Simulation summary

crystal  system  method  remark  result
tetragonal P42/nmc phase of ZrO₂ with 12.5% of its cations replaced by Ce atoms clustered on adjacent sites  no applied stress or strain, modeled with a Zr₂₈Ce₄O₆₄ cell  r2SCAN+rVV10  -  Bader charge of Ce (average) 2.41 e; Bader charge of Zr (average) 2.70 e; Bader charge of O (average) -1.33 e
Ce-substituted Pca2₁ HfO₂, 6.25% of cation sites  film constrained in plane to the (001) net of the polar phase, biaxially strained by +2%, own lowest-energy orientation, alloy modeled by one Hf₃₀Ce₂O₆₄ SQS  r2SCAN+rVV10  -  Bader charge of Ce (average) 2.42 e; Bader charge of Hf (average) 2.73 e; Bader charge of O (average) -1.36 e
tetragonal (P42/nmc) ZrO2 with Ce on 6.25% of the cation sites  clamped to the polar phase's (111) plane at 0% biaxial strain, in its own lowest orientation, one quasi-random Zr30Ce2O64 cell  r2SCAN+rVV10  -  Bader charge of Ce (average) 2.42 e; Bader charge of Zr (average) 2.70 e; Bader charge of O (average) -1.34 e
tetragonal (P42/nmc) Hf0.5Zr0.5O2 with Ce on 6.25% of the cation sites  clamped to the polar phase's (111) plane at +2% biaxial strain, in its own lowest orientation, one quasi-random Hf15Zr15Ce2O64 cell  r2SCAN+rVV10  the tetragonal cell is distorted, and is tetragonal only on average  Bader charge of Ce (average) 2.42 e; Bader charge of Hf (average) 2.73 e; Bader charge of Zr (average) 2.69 e; Bader charge of O (average) -1.35 e